First-principles data

Formula & Symmetry & System & Method & Remark & Result \\
\hline
sodium manganese indium telluride (NaMn2InTe4) & I-42m & +4.5% [110] uniaxial strain, lateral dimensions fixed & r²SCAN & - & electron effective mass 0.77 m_e \\
K4SbTaO6 & P3 & - & SevenNet-l3i5+D3(BJ) (machine-learned potential) & without LO-TO splitting & highest zone-center phonon 786 cm-1 \\
wurtzite Si0.5Ge0.5 & P6_3mc & (0001) in-plane biaxial strain of +1% & Tersoff (force field) & - & lowest optical phonon at the zone centre (negative if imaginary) 123.6 cm⁻¹ \\
strontium manganese iron fluoride (SrMnFeF7) & C2 & - & PBE+U & - & lattice constant a 11.09 Å; lattice constant b 10.39 Å; lattice constant c 5.533 Å; β of the conventional cell 118.8 ° \\
Si4C3Ge & Cm & uniaxial strain ∥ [001]: +1% & PBEsol & - & volume 12.5 Å³/atom \\
Pd-Cu compound Pd3Cu & Cmmm & (001) in-plane biaxial strain of -0.8% & PBEsol & - & density of states within about 0.2 eV of the Fermi level 1.107 states/eV per atom; mean Fermi velocity 3.329 10⁵ m/s; mean in-plane stress, positive in tension -2.476 GPa \\
GeHf2N4 & P21/m & - & PBE & - & mean distance from the Hf site to its 4 nearest neighbours 2.074 Å \\
Fe3PdPtNi & P3m1 & - & LDA & doubtful & magnetic moment 1.58 μB/atom \\
half-Heusler ScNiSb & - & - & PET-OMat-S (machine-learned potential) & - & volume 18.9 Å³/atom \\
titanium ruthenium oxide (TiRuO3) & R3c & - & LAK & - & electron effective mass 1.45 m_e \\
LuFe2O4 & C2/m & -2% biaxial strain in the (001) plane & PBE & - & largest spin moment on one atom 3.566 μB; energy relative to the unstrained cell 7.594 meV/atom; mean in-plane stress, positive in tension -4.112 GPa \\
Cs4Sb3Br3 & Cm & - & PBEsol & - & volume 44.7 Å³/atom \\
Mg2CdZn2Se5 & R3m & - & MACE-MPA-0 (machine-learned potential) & - & elastic constant C44 15.78 GPa; Poisson's ratio (Hill average) 0.327; longitudinal speed of sound in a polycrystal 4.102 km/s; transverse speed of sound in a polycrystal 2.079 km/s; elastic Debye temperature 233.1 K \\
Al6N5P & P3m1 & - & SevenNet-0 (machine-learned potential) & - & formation energy -1.18 eV/atom \\
lutetium scandium telluride (Lu3Sc5Te) & P-62m & - & r²SCAN & - & volume 25.9 Å³/atom \\
platinum nickel silicide (PtNiSi4) & R-3m & at 2.5 GPa & PBE & - & volume 14.8 Å³/atom \\
ordered Hf0.5Ti0.5Si2 & Amm2 & - & PBE+SOC & - & density of states within about 0.2 eV of the Fermi level 0.237 states/eV per atom \\
scandium indium aluminum oxide (Sc2InAlO6) & R3 & (0001) in-plane biaxial strain of -2% & LDA & - & hole mass (harmonic mean over directions) 1.437 m_e \\
FeB-type MnB & Pnma & +2% uniaxial strain along [100], other dimensions held & PBE & - & density of states within about 0.2 eV of the Fermi level 0.475 states/eV per atom; spin polarisation near the Fermi level 27.23 %; largest spin moment on one atom 1.988 μB; energy relative to the unstrained cell 3.787 meV/atom; uniaxial stress, positive in tension 7.460 GPa \\
Cd4SSeTe2 & Pm & - & Stillinger-Weber (force field) & - & lowest optical phonon at the zone centre (negative if imaginary) 57.95 cm⁻¹ \\
calcite-type VBO3 & R-3c & - & PBEsol & - & lowest optical phonon at the zone centre (negative if imaginary) 249.8 cm⁻¹ \\
ordered Cs0.5Na0.5F & P4/mmm & - & PBE & - & volume 22.9 Å³/atom \\
vanadium niobium carbide (VNbC2) & P4/mmm & - & r²SCAN & - & volume 10.2 Å³/atom \\
tantalum vanadium tungsten nitride (TaVWN3) & Amm2 & - & vdW-DF-cx & - & density of states within about 0.2 eV of the Fermi level 0.411 states/eV per atom \\